Formula	Case	Functional	Result
ceria (ceric oxide)	Ti incorporated on the Ce sublattice (Ti_Ce)	DD-RSH-CAM	Ti–O nearest-neighbour bond length for charge 0 1.87 Å; titanium displacement from the lattice site in the 0 charge state 0.00 Å
beta-gallium sesquioxide	interstitial Ti atom (Ti_i)	DFT-r2SCAN	Ti–O nearest-neighbour bond length for charge +4 1.83 Å; Ti–O nearest-neighbour bond length for charge +3 1.89 Å; Ti–O nearest-neighbour bond length for charge +2 1.88 Å